Task: estimate the r2SCAN result for MgRhIr$_2$AlGe (space group Pnma).
Answer: density 12.25 g/cm³, cohesive energy 5.47 eV/atom and states at Fermi level 0.303 per eV per atom

Q: What does r2SCAN give for Ni3CuZn4 (space group Pmm2)?
A: The density is 8.83 g/cm³, the energy above competing phases is 16 meV/atom, the cohesive energy is 3.17 eV/atom and the states at Fermi level is 0.38 per eV per atom.

Q: What does r2SCAN give for InGa3N4 (space group Pmn21)?
A: The density is 6.38 g/cm³, the energy above competing phases is 18 meV/atom and the cohesive energy is 4.23 eV/atom.

Task: estimate the r2SCAN result for TaIrGe (space group F-43m).
Answer: density 13.82 g/cm³, energy above competing phases -194 meV/atom and cohesive energy 6.99 eV/atom

Task: estimate the r2SCAN result for MnRhP (space group P$\bar{6}$2m).
Answer: density 7.78 g/cm³, energy above competing phases 7 meV/atom, cohesive energy 4.76 eV/atom and states at Fermi level 0.27 per eV per atom

Task: estimate the r2SCAN result for Ba$_7$Sr$_6$Hg(O$_2$)$_{14}$ (space group P$\bar{1}$).
Answer: density 5.36 g/cm³ and cohesive energy 4.43 eV/atom

Task: estimate the r2SCAN+U result for Ni$_7$O$_8$ (space group Fm$\bar{3}$m).
Answer: density 6.27 g/cm³

Q: What does r2SCAN give for Au$_2$TlP$_2$ (space group Cmcm)?
A: The density is 10.25 g/cm³, the energy above competing phases is 9 meV/atom, the cohesive energy is 3.33 eV/atom and the states at Fermi level is 0.26 per eV per atom.

Q: What does r2SCAN give for In$_2$Ti$_4$N$_3$ (space group R$\bar{3}$m)?
A: The density is 6.49 g/cm³, the cohesive energy is 5.59 eV/atom and the states at Fermi level is 0.37 per eV per atom.

Task: estimate the r2SCAN result for calcite-type InBO3 (space group R-3c).
Answer: density 5.50 g/cm³, energy above competing phases -90 meV/atom and cohesive energy 5.68 eV/atom

Q: What does r2SCAN give for Mn3Co2Si3 (space group P63/mcm)?
A: The density is 6.41 g/cm³, the cohesive energy is 4.52 eV/atom and the states at Fermi level is 0.357 per eV per atom.

Task: estimate the r2SCAN result for BaLaCuH$_4$O (space group Ama2).
Answer: density 5.05 g/cm³, energy above competing phases 69 meV/atom and cohesive energy 3.86 eV/atom

Task: estimate the r2SCAN+rVV10 result for calcium subnitride (space group R$\bar{3}$m).
Answer: density 2.20 g/cm³, energy above competing phases -78 meV/atom, cohesive energy 4.01 eV/atom and states at Fermi level 0.27 per eV per atom

Task: estimate the r2SCAN+U+rVV10 result for WSiO$_5$ (space group P4/n).
Answer: density 5.97 g/cm³ and energy above competing phases 15 meV/atom

Q: What does r2SCAN give for tungsten aluminium boride (space group Cmcm)?
A: The density is 10.65 g/cm³, the energy above competing phases is -19 meV/atom, the cohesive energy is 6.24 eV/atom and the states at Fermi level is 0.19 per eV per atom.

Task: estimate the r2SCAN result for Li7BiSe2 (space group C2/m).
Answer: density 3.73 g/cm³, energy above competing phases 45 meV/atom and cohesive energy 2.90 eV/atom

Q: What does r2SCAN+rVV10 give for Ti9S28 (space group P321)?
A: The density is 2.84 g/cm³, the energy above competing phases is 247 meV/atom, the cohesive energy is 4.41 eV/atom and the states at Fermi level is 0.38 per eV per atom.

Q: What does r2SCAN+rVV10 give for Sr3B3N4SCl (space group Cmc21)?
A: The density is 3.31 g/cm³, the energy above competing phases is 169 meV/atom, the cohesive energy is 5.62 eV/atom and the states at Fermi level is 0.11 per eV per atom.

Q: What does r2SCAN give for Pt$_8$Pb (space group P$\bar{3}$m1) (non-spin-polarized)?
A: The density is 20.25 g/cm³, the cohesive energy is 5.38 eV/atom and the states at Fermi level is 1.299 per eV per atom.

Q: What does r2SCAN give for Cu2Ga (space group R3m)?
A: The density is 8.59 g/cm³, the energy above competing phases is 19 meV/atom, the cohesive energy is 3.64 eV/atom and the states at Fermi level is 0.17 per eV per atom.

Task: estimate the r2SCAN+U result for NiSbAsO$_4$ (space group Pbam).
Answer: density 5.35 g/cm³ and energy above competing phases -13 meV/atom

Task: estimate the r2SCAN result for Er4Rh3Pt9 (space group Pm-3m).
Answer: density 17.12 g/cm³, energy above competing phases 13 meV/atom and states at Fermi level 0.82 per eV per atom

Task: estimate the r2SCAN result for cubic tin(II) tungstate.
Answer: density 6.10 g/cm³ and cohesive energy 5.76 eV/atom

Q: What does r2SCAN+U give for ZnIn$_3$V$_4$O$_{16}$ (space group P2/m)?
A: The density is 4.55 g/cm³, the energy above competing phases is 66 meV/atom and the states at Fermi level is 0.29 per eV per atom.

Experimentally, BaSiO3 (P212121) has a density of 4.4 g/cm³ (given as specific gravity).
Q: What does r2SCAN give for barium metasilicate (space group Pnma)?
A: The density is 4.80 g/cm³, the energy above competing phases is 95 meV/atom and the cohesive energy is 6.19 eV/atom.

Task: estimate the r2SCAN result for VReSi4 (space group C2/m).
Answer: density 7.65 g/cm³, energy above competing phases -7 meV/atom, cohesive energy 5.58 eV/atom and states at Fermi level 0.12 per eV per atom

Task: estimate the r2SCAN+rVV10 result for PdPtAl$_2$ (space group P4/mmm).
Answer: density 10.40 g/cm³, cohesive energy 5.45 eV/atom and states at Fermi level 0.302 per eV per atom

Q: What does r2SCAN give for Ni$_2$Sn (space group P6$_3$/mmc)?
A: The density is 9.57 g/cm³, the energy above competing phases is 81 meV/atom and the states at Fermi level is 0.60 per eV per atom.

Task: estimate the r2SCAN+rVV10 result for AlGe$_2$As (space group P222$_1$).
Answer: density 4.45 g/cm³, energy above competing phases 176 meV/atom, cohesive energy 3.86 eV/atom and states at Fermi level 0.01 per eV per atom

Task: estimate the r2SCAN result for Ti3SiO (space group Cmcm).
Answer: density 4.81 g/cm³, energy above competing phases -15 meV/atom, cohesive energy 5.91 eV/atom and states at Fermi level 0.38 per eV per atom

Q: What does r2SCAN+U give for Mn$_{15}$O$_{16}$ (space group P4/mmm)?
A: The density is 5.20 g/cm³ and the energy above competing phases is 16 meV/atom.

Task: estimate the r2SCAN result for Zr$_3$Al$_2$Si (space group Pnma).
Answer: density 5.12 g/cm³, energy above competing phases 37 meV/atom, cohesive energy 5.50 eV/atom and states at Fermi level 0.58 per eV per atom